Computed values

formula, space group, system, functional, remark, result
orthorhombic Nb6ZrV2Cr3, No. 65, -, r²SCAN, -, enthalpy of formation 0.18 eV per atom
Rb2TcBr2I4, C2/m, -, HSE06, -, theoretical band-gap energy 0.00 eV
trigonal VSn3Se8, No. 164, -, r2SCAN+D3(BJ), -, V/N 24.6 Å^3/atom
hexagonal MnCoGe, No. 194, "vanadium-for-Mn substitution, x_V = 8.33%", PBEsol, doubtful, a 4.026 Å; cell length c 5.028 Å; average distance from the dopant site to its 14 nearest neighbors 2.624 Å; volume change per atom 0.412 %
monoclinic TiTaO4, No. 13, "(0 1 0) surface, 11.3 Å slab", r2SCAN+D3(BJ)-ATM, doubtful: it includes the strain energy of another functional's geometry, surface energy γ 1.61 J/m2
orthorhombic Ca2MgCu4Si3, No. 21, "Ti-for-Ca substitution (Ti_{Ca}), 1/6 substitution", r²SCAN, -, substitutional energy 1.08 eV
IrIn2O6, Pnnm, -, MACE-MPA-0 (machine-learned potential), without LO-TO splitting, highest-frequency Γ mode without LO–TO splitting 661 cm⁻¹
Sr2FeAlO6, P4/mmm, "neutral O vacancy (next to 1 Al and 1 Fe), 40-atom cell", PBEsol, -, average outward movement of the atoms coordinating the defect site 0.172 Å; maximum host-atom displacement Δr_max 0.175 Å